Computed values

PBEsol gives the band of the C-C stretch of CH3 bonded to C (mixed with the bend of CH bonded to two C and Ru; one mode per cell) at the reacting site after the step Ru(EtCp)2 → C14H17Ru* + H* (Ru(EtCp)2 dissociates at a C-H bond of an ethyl's CH3) on Ir(111) with no preadsorbed species (lateral cell size 1.0 nm²) (remark: not checked against measurements; the product may have lower forms) an infrared intensity (per cell, field normal to the surface) of 0.0 km/mol.
ωB97M-V/SMD//B3LYP-D4 with 12 explicit outer waters plus a DLPNO-CCSD(T) correction found without them gives the aqueous-phase conversion of [TaO(H₃SiO₄)(OH)₃(H₂O)]⁻ to [TaO(H₂SiO₄)(OH)₃(H₂O)]²⁻ with release of H⁺ (ligand, in any protonation state: silicate) (remark: the same calculation in ωB97M-V/SMD missed its lab check; the method's mean absolute error on like measurements is 1.9 log units) a pKa at 25 °C of 10.7.
r²SCAN+rVV10 gives the reaction Ge-Se + HF → Ge-F + H-Se of one molecule with one Ge-Se bond in GeSe₂ with an amorphous structure (product structure from scission of a representative 2.37 Å bond in a 98° Ge–Se–Ge bridge, target Ge originally bound to 4 Se, departing Se to 2 Ge) (remark: a learned potential made the glass) a distance from the attacked Ge to the leaving Se of 3.92 Å, a distance from the attacked Ge to the molecule's F of 1.77 Å, a distance from the molecule's F to the transferred H of 4.27 Å and a distance from the leaving Se to the transferred H of 1.47 Å.
r²SCAN+rVV10 predicts that polar orthorhombic (Pca21) Hf0.5Zr0.5O2 with Be on 3.12% of the cation sites and compensating vacancies on 1.56% of the O sites (clamped to the polar phase's (001) plane at -2% biaxial strain, in its own lowest orientation, one quasi-random Zr16Hf15BeO63 cell) (remark: not checked against measurements) has an energy relative to the polar Pca21 film of -25.1 meV per formula unit.
r2SCAN gives hexagonal wurtzite CdS (P6₃mc) containing 5.5×10²⁰ Ga per cm³ on Cd sites, 2.78% of them (periodically arranged neutral impurities, cell dimensions from r2SCAN+rVV10 for the undoped crystal, no spin-orbit interaction) (remark: not checked against measurements) a number of free electrons per dopant of 1.
rev-vdW-DF2 gives the reaction Zn(C₂H₅)(dmap)* → Zn(C₂H₅)* + dmap* on Ni(111) (dmap: 1-dimethylamino-2-propoxide) a Zn-N distance in the transition state (breaking bond) of 2.77 Å, a magnitude of the transition state's imaginary frequency (rigid slab) of 39 cm-1, a net Bader charge on the adsorbate in the transition state of -0.23 e and a zero-point correction to the forward barrier of -0.02 eV.
r2SCAN gives the Hᵢ–Zn_Al center in α-alumina in R3̄c (total magnetic moment 1 μB for q = -1 and 0 μB for q = -2) (remark: one charge is never the lowest (negative U); the pair isn't bound at some charges; such values missed their lab check) a relaxation energy (charge -1, from the geometry of charge -2) of 1.87 eV, a Huang Rhys factor (charge -1, from the geometry of charge -2) of 37, an effective phonon energy (charge -1, along the -1/-2 configuration coordinate) of 44 meV, a relaxation energy (charge -2, from the geometry of charge -1) of 2.01 eV, a Huang Rhys factor (charge -2, from the geometry of charge -1) of 35 and an effective phonon energy (charge -2, along the -1/-2 configuration coordinate) of 51 meV.
HISS gives the V_O–Zr_Ga center in monoclinic gallium oxide (with the Ga site 6-coordinated by O (⟨d⟩ = 2.00 Å) and the O site 3-coordinated by Ga (⟨d⟩ = 1.87 Å), net spin moment 1 μ_B at q = +2, 0 μ_B at q = +1, q = +2 metastable) (remark: one charge is never the lowest (negative U); the pair isn't bound at some charges; this method missed its lab check) a transition level above valence band (+2/+1) of 2.22 eV and a transition level below conduction band (+2/+1) of 3.18 eV.
r²SCAN+rVV10 predicts that α-cristobalite SiO₂(101), reconstructed and bearing NH₂, with 4.9 HCl nm⁻² adsorbed (lateral cell area of 1.63 nm²) (remark: the surface is metastable, as it has a lower form) has a shift of the vacuum level from the unmodified surface (against the potential deep in the slab) of 2.29 eV.
TASK predicts that an As vacancy with added O near the Al₂O₃/As-terminated In₀.₅Ga₀.₅As(001) interface (1.1 Å inside the In₀.₅Ga₀.₅As from interface 1, where its top As-terminated (001) surface meets Al₂O₃) (remark: one site in one model; includes a wider rearrangement of the stack; the same calculation in HSE06 missed its lab check) has a transition level above valence band of In0.5Ga0.5As (+1/-1) of 0.54 eV.
HSE06 predicts that a lone Al adatom on free-standing phosphorene-like (puckered) monolayer SnSe (remark: one charge is never the lowest in HSE06 (negative U); such values missed their lab check) has a transition level above valence band (+1/0) of 1.29 eV, a transition level below conduction band (+1/0) of 0.31 eV, a transition level relative to the vacuum level (+1/0) of -3.48 eV, a transition level above valence band (0/-1) of 1.21 eV, a transition level below conduction band (0/-1) of 0.39 eV and a transition level relative to the vacuum level (0/-1) of -3.56 eV.
LAK on r²SCAN geometries gives a Ga atom (bonded to 4 O; 3.88 Å from the defect) at an O vacancy (charge +2; the missing O was bonded to 2 In and 2 Zn; nearest metals In at 2.4 Å, In at 2.4 Å, Zn at 2.6 Å, Zn at 3.4 Å and Zn at 3.5 Å) in non-crystalline In–Ga–Zn oxide with [In]:[Ga]:[Zn] = 2:1:3 (remark: such values missed their lab check; a learned potential made the glass; the sign means little, as η is near 1) a quadrupole coupling C_Q of ⁷¹Ga of -14.3 MHz.